According to DFT (PBEsol), the (010) surface of WMo3 (Immm) (8.9 Å film) has a mean nearest-neighbour distance of 2.646 angstrom, a geometric slab thickness excluding atomic radii of 6.509 angstrom and a minimum nearest-neighbour distance of 2.642 angstrom.
According to PBE+D3(BJ), a two-dimensional (2D) nanosheet of CuClBr (Cm) (3L) has a mean nearest-neighbour distance of 2.331 angstrom, a vertical height h between the lowest and highest atoms of 14.40 angstrom and an avg. interlayer spacing of 5.762 angstrom.
According to DFT (PBEsol), the (110) surface of GaB$_2$As$_3$ (Cmc2$_1$) (10.7 Å thin film) has a mean nearest-neighbour distance of 2.112 angstrom, a geometric slab thickness excluding atomic radii of 9.038 angstrom and a minimum nearest-neighbour distance of 1.996 angstrom.
According to r2SCAN meta-GGA, the (10$\bar{1}$0) surface of wurtzite InAs (11.2 Å thin film) has a mean nearest-neighbour distance of 2.611 angstrom, a geometric slab thickness excluding atomic radii of 9.319 angstrom and a minimum nearest-neighbour distance of 2.553 angstrom.
At the r2SCAN meta-GGA level, a two-dimensional (2D) nanosheet of Y$_3$I$_2$Cl shows a mean nearest-neighbour distance of 2.875 angstrom, a vertical height h between the lowest and highest atoms of 7.147 angstrom, a lattice constant a of 6.772 angstrom, a mean nearest-neighbour (NN) distance of chlorine for a coordination number of 3 of 2.749 angstrom and a mean nearest-neighbour (NN) distance of iodine for a coordination number of 3 of 3.127 angstrom.
According to DFT (PBE), the (10-11) surface of corundum-type In2O3 (R-3c) (6.9 Å film) has a mean nearest-neighbour distance of 2.128 angstrom, a geometric slab thickness excluding atomic radii of 4.762 angstrom and a minimum nearest-neighbour distance of 2.080 angstrom.
At the DFT (PBEsol) level, the (100) surface of ordered K$_{0.4}$Na$_{0.6}$Cl (I4/mmm) (8.4 Å thin film) shows a mean nearest-neighbour distance of 2.812 angstrom, a geometric slab thickness excluding atomic radii of 6.577 angstrom and a minimum nearest-neighbour distance of 2.705 angstrom.
According to DFT (PBE), the (11$\bar{2}$0) surface of NiAl (R$\bar{3}$m) (5.5 Å thin film) has a mean nearest-neighbour distance of 2.433 angstrom, a geometric slab thickness excluding atomic radii of 4.252 angstrom and a minimum nearest-neighbour distance of 2.368 angstrom.
At the DFT (PBE) level, the (111) surface of fcc Co (6.1 Å thin film) shows a mean nearest-neighbour distance of 2.469 angstrom, a geometric slab thickness excluding atomic radii of 4.010 angstrom and a minimum nearest-neighbour distance of 2.469 angstrom.
At the DFT (PBEsol) level, the (11$\bar{2}$0) surface of Al$_3$P$_2$As (P3m1) (7.8 Å thin film) shows a mean nearest-neighbour distance of 2.354 angstrom, a geometric slab thickness excluding atomic radii of 6.574 angstrom and a minimum nearest-neighbour distance of 2.324 angstrom.
According to DFT (PBE), the (100) surface of t-HfO$_2$ (7.2 Å thin film) has a mean nearest-neighbour distance of 2.023 angstrom, a geometric slab thickness excluding atomic radii of 5.689 angstrom and a minimum nearest-neighbour distance of 2.008 angstrom.
At the DFT (PBEsol) level, the (110) surface of CoCu$_3$ (P4/mmm) (7.0 Å thin film) shows a mean nearest-neighbour distance of 2.422 angstrom, a geometric slab thickness excluding atomic radii of 5.309 angstrom and a minimum nearest-neighbour distance of 2.311 angstrom.
According to DFT (PBEsol), the (010) surface of Sc2AlN3 (C2/c) (4.6 Å film) has a mean nearest-neighbour distance of 2.056 angstrom, a geometric slab thickness excluding atomic radii of 3.203 angstrom and a minimum nearest-neighbour distance of 1.986 angstrom.
At the DFT (PBE) level, the (110) surface of Fe$_2$CoAu (Pmmm) (8.7 Å thin film) shows a mean nearest-neighbour distance of 2.491 angstrom, a geometric slab thickness excluding atomic radii of 6.943 angstrom and a minimum nearest-neighbour distance of 2.385 angstrom.
At the DFT (PBE) level, the (100) surface of NbW$_2$ (Fmmm) (4.8 Å thin film) shows a mean nearest-neighbour distance of 2.571 angstrom, a geometric slab thickness excluding atomic radii of 3.081 angstrom and a minimum nearest-neighbour distance of 2.525 angstrom.
According to DFT (PBEsol), the (110) surface of CoNiAl$_2$ (P4/mmm) (4.0 Å thin film) has a mean nearest-neighbour distance of 2.461 angstrom, a geometric slab thickness excluding atomic radii of 2.183 angstrom and a minimum nearest-neighbour distance of 2.458 angstrom.